{"compound": "VNbO4", "space_group": "Pmn21", "system": "+2.25% [010] uniaxial strain", "method": "DFT-PBEsol", "maximum distance from Nb to its first-shell neighbors [Å]": 2.174, "mean lateral strain ε_lat [%]": -0.884}